{"compound": "subsurface interstitial B under the Rh(110) surface", "system": "1.6 B atoms/nm², most stable site up to 2.15 Å deep", "method": "rev-vdW-DF2", "remark": "a host atom moved far off its site", "largest displacement of a host atom [Å]": 1.34, "strain energy of the host lattice [eV]": 1.55}